crystal, case, functional, remark, result
aqueous cleavage of the Si-N bond of Si(OSiH3)(NH2)2-NHSiH3 (a cluster model of silicon oxynitride) by HO2⁻ (keeping its O-O bond), "explicit solvation by 3 further H2O, 1 mol dm⁻³ etchant, by an associative mechanism", ωB97M-V/C-PCM//B3LYP-D4, this method missed its lab check; the change with temperature is unreliable; ωB97M-V's Si-N barriers are far below those from measured etch rates, log10 of the Eyring rate constant per bond (s⁻¹) at 80 °C and 1 M etchant 3.7
AlH(CH3)2* → Al(CH3)2* + H* on Al/Ni-terminated NiAl(110) with 7.5 preadsorbed CH3 per nm², A = 0.94 nm², harmonic transition-state theory on rev-vdW-DF2, "this method missed its lab check on clean surfaces' barriers; the layer rearranges into a higher form than its reference, and a lower one may exist; an adsorbed state may be short-lived; the layer rearranges into a lower form than its reference; the layer has a lower arrangement that the search missed; counts from the reactant's rearranged layer; the top may be too high, as its layer is in a higher form than the reactant's", base-10 logarithm of the per-site reverse rate constant in s⁻¹ at 300 °C and unit coverages 9.1
perovskite-type KTaO3, "(110) film at 0% biaxial strain, space group Pm-3m, pseudocubic axes a ≤ b, single domain at 0 K and fixed strain", PBEsol, the same calculation in r2SCAN+rVV10 missed its lab check; the soft mode is very sensitive to the pseudopotentials, isotropic average of the static dielectric tensor 315; out-of-plane ε(0) 327; a-axis static dielectric constant 315; zero-frequency dielectric constant for E ∥ b 315; static permittivity ε_c 316
(2×1)-reconstructed Si(100) surface with each dimer atom capped by one Cl, "C atom (in CH3; bonded to 3 H, and to Si of the surface) of reacted AlHMe2 (split into CH4AlCl (with Cl from the slab, on Cl) and CH3 (on Si)), at a coverage of 0.85/nm²", r2SCAN ΔSCF on r2SCAN+rVV10 geometries, "its lab check passed, but had no case like this; other products may be lower", "C 1s binding energy (referenced to the vacuum level of the adsorbate-free surface, calibrated to one measured line) 289.02 eV"